crystal; space group; system; method; remark; result
Cu2MoBr6; R-3; 2D form, layer number N = 1; r²SCAN+rVV10; -; work function 6.0 eV
RuRh2Pd (110) surface; P4/mmm; slab thickness = 5.7 Å; mTASK; -; work function 4.3 eV
KErTe2; R-3m; (11-20) surface, 4.4 Å film; PET-OMat-S (machine-learned potential); -; surface energy 0.3 J/m²
TaSi2; P3112; Ti replacing Si (Ti_{Si}), 1/18 substitution; GGA-PBEsol; -; density of states within about 0.4 eV of the Fermi level 0.342 states/eV per atom
TeO3; R-3c; (10-10) surface, 4.3 Å film; HSE06 hybrid DFT; doubtful: the cells may differ in a second way, such as a distortion that only some of them made, so their differences needn't come from the stated change; electron affinity 6.9 eV
CaMg2PBi; P3m1; -; GGA-PBEsol; -; bulk modulus 47 GPa
Ta3Ni4; I4/mmm; -; GGA-PBEsol; -; lowest optical phonon at the zone centre (negative if imaginary) 78.34 cm⁻¹
BaTa4O6; P4/mmm; -; r²SCAN+rVV10+SOC; -; density of states within about 0.4 eV of the Fermi level 0.181 states/eV per atom